When GaB2N2As (space group Cm) (+1.2% biaxial strain in the (001) plane) is calculated with LDA, the lattice parameter along the a axis is 9.893 Å, the unit-cell parameter b is 3.055 Å, the cell length c is 4.361 Å, the ρ is 5.392 g/cc, the nearest-neighbor distance averaged over all atoms is 1.717 Å and the minimum first-shell distance around N is 1.560 Å. When PbCdS2 (space group Pmn21) is calculated with GGA-PBEsol, the V/N is 23.6 Å³/atom.